Task: estimate the HSE06 result for NbTaSrCaBa₂O₉ [P3m1] (remark: doubtful: it includes the strain energy of another functional's geometry).
Answer: energy of mixing from Ba3SrTaNbO9 and Ca3SrTaNbO9 in the P3m1 structure 15.82 meV/atom

Task: estimate the MACE-MPA-0 (machine-learned potential) result for NbTaSrCa₂BaO₉ [P3m1] (remark: doubtful: the cell and its end members may not have kept one structure).
Answer: energy of mixing from Ba3SrTaNbO9 and Ca3SrTaNbO9 in the P3m1 structure -0.569 meV/atom